Crystal; Space group; Case; expt.; Method; Remark; Result
Ni3Sn; P6_3/mmc, #194; -; -; MS0; -; electronic density of states near the Fermi level (within about 0.2 eV) 0.637 states/eV per atom
Ti2AlCu; P4/mmm; -; -; HSE06; doubtful: a missing or small moment may come from starting with too little spin, or none; "electronic density of states near the Fermi level (within about 0.2 eV) 0.921 states/eV per atom; avg. Fermi velocity vF 3.179 10⁵ m/s"
VS; P-6m2, #187; -; -; r²SCAN; -; "electronic density of states near the Fermi level (within about 0.2 eV) 0.732 states/eV per atom; avg. Fermi velocity vF 3.543 10⁵ m/s; Voigt–Reuss–Hill shear modulus 129.1 GPa; aggregate Young's modulus Y (VRH) 311.7 GPa; elastic constant C11 318.6 GPa; elastic constant C12 89.21 GPa"
RhP; P6_3/mmc, #194; -; -; r²SCAN+SOC; -; "electronic density of states near the Fermi level (within about 0.2 eV) 0.566 states/eV per atom; avg. Fermi velocity vF 5.811 10⁵ m/s"
ZrIr2Ga; I4/mmm, #139; -; -; r²SCAN; -; "electronic density of states near the Fermi level (within about 0.2 eV) 0.233 states/eV per atom; avg. Fermi velocity vF 8.618 10⁵ m/s; polarization-averaged intraband plasma energy 5.517 eV; free-carrier plasma energy in the ab plane 2.441 eV; c-axis unscreened plasma energy 8.910 eV; direction-averaged ρλ 14.61 10⁻¹⁶ Ω m²"
antiperovskite Mn4N; Pm-3m, #221; uniaxial strain ε = +1% along [001]; unstrained Mn4N (Pm-3m): ordered moment 0.9 μB (for Mn, face-centre site); r²SCAN+SOC; -; "electronic density of states near the Fermi level (within about 0.2 eV) 0.853 states/eV per atom; maximum spin magnetic moment on a single atom 3.895 Bohr magnetons; maximum magnitude of the site-projected orbital moment 0.003 Bohr magnetons"
MoRh6Ga; P4/mmm, #123; -; -; r²SCAN; -; electronic density of states near the Fermi level (within about 0.2 eV) 0.602 states/eV per atom
Cu3AsS2Se2; C2, #5; -; -; r²SCAN; -; electronic density of states near the Fermi level (within about 0.2 eV) 0.166 states/eV per atom